Sn2S2SeTe (P3m1) by DFT-LDA => electronic DOS in a window of about ±0.2 eV centered on the Fermi energy 0.250 states/eV per atom
Zr₂CaSrO₆ (#123) by DFT (PBE) => electron band mass 0.50 m_0
Al₇Pd₃ (#229) by DFT (PBEsol) => formation energy -0.6 eV per atom
W2PtNi (C2/m) by MACE-MPA-0 (machine-learned potential) => mean atomic volume 15 Å³ per atom
HgMgS₂ (#160), +1.5% biaxial strain in the (0001) plane by DFT (PBEsol) => calculated energy band gap 0.6 eV
Pd₃IrSi₄ (#6), +3% uniaxial strain along [001] by DFT (PBE) => length of lattice vector a 5.596 Å, b 3.385 Å, length of lattice vector c 6.333 Å, crystallographic density Dx 8.633 g/cm^3, average distance from each atom to its closest neighbor 2.443 Å, shortest bond length from Pd to its first coordination sphere 2.426 Å
cubic perovskite NiKF₃, +3% biaxial strain in the (001) plane, other dimensions held by HSE06 hybrid DFT => calculated energy band gap 6.1 eV; vs measured: unstrained NiKF3 (cubic perovskite, Pm-3m): band gap = 6.2 eV (approximate value)
IrPtSi2 (Pmm2) by DFT (PBEsol) => mean atomic volume 14 Å³ per atom
Ni₁₁Ge₂Te₄ (#99), -1% biaxial strain in the (001) plane by rVV10 => lattice strain Δd/d0 of the (001) planes 1.300 %
CeC₃O₆H₃ (#160) by r2SCAN meta-GGA (remark: doubtful) => electronic DOS in a window of about ±0.4 eV centered on the Fermi energy 0.221 states/eV per atom
SiC (#187) by PBE+D3(BJ) => formation energy 0.9 eV per atom; vs measured: SiC (phase not stated): formation enthalpy = -0.325 eV/atom (298 K)
NiRu₂Ca₃O₉ (#63) by PBE+U => largest local spin magnetic moment μ_spin 1.700 μB
La-123 (Cu₃LaBa₂O₇), +3% biaxial strain in the (001) plane by r2SCAN meta-GGA (remark: doubtful) => electronic DOS in a window of about ±0.4 eV centered on the Fermi energy 0.348 states/eV per atom, strain energy 18.90 meV per atom
CuNdLaO₄ (#107) by DFT (PBEsol) => total magnetic moment per atom 0.4 μ_B/atom
ZrSe₂ (#225) by DFT (PBEsol) (remark: doubtful) => electronic DOS in a window of about ±0.2 eV centered on the Fermi energy 0.499 states/eV per atom
Si₂C₃ (#160) by DFT (PBEsol) => formation energy 0.4 eV per atom